Simulation summary

Within DFT-LDA, ordered Al<sub>0.5</sub>Ga<sub>0.5</sub>As (Cm, No. 8) is found to have a formation energy from the elements of -0.38 eV atom⁻¹.

Within DFT (PBEsol), lead substituting for antimony (Pb<sub>Sb</sub>) in anti-Th3P4-type La<sub>4</sub>Sb<sub>3</sub> (1 in every 12 substituted) is found to have a cell parameter a of 9.586 Å, an average distance from the impurity site to the 8 nearest atoms of 3.350 Å and a relative change in volume per atom of 0.486 %.

A (110) slab of HfVO<sub>4</sub> (~7 Å thick ({100} of the parent tetragonal lattice), outermost O replaced by Se) was studied in DFT (PBE), where its N(E) within ~0.2 eV of E<sub>F</sub> equals 0.399 states/eV per atom, its spin polarization near the Fermi level equals 71.83 % and its maximum site-projected spin moment equals 1.533 μ_B.

A (110)-oriented surface of Li<sub>2</sub>AuGa (F-43m, No. 216) (4.4 Å thin film) was studied in AM05 (remark: doubtful: it includes the strain energy of another functional's geometry), where its surface energy per unit area equals 0.92 J m⁻².

A (110)-oriented surface of B2 IrAl (Pm-3m, No. 221) (4.2 Å thin film) was studied in DFT (PBEsol), where its work function φ equals 5.09 eV.

Within DFT (PBEsol), a (010)-oriented surface of Ga<sub>2</sub>Al<sub>3</sub>P<sub>2</sub>As<sub>3</sub> (Cm, No. 8) (4.0 Å thin film) is found to have an E<sub>vac</sub> − E<sub>CBM</sub> of 3.81 eV.

Neutral boron on the lithium site (B<sub>Li</sub>) in LiBSTe (Pmm2, No. 25) (supercell size: 32 atoms) was studied in DFT (PBEsol), where its largest displacement of a host atom equals 0.747 Å.

A (11-20)-oriented surface of IrNi<sub>3</sub> (R-3m, No. 166) (5.2 Å thin film) was studied in DFT (PBE), where its surface energy per unit area equals 2.37 J m⁻².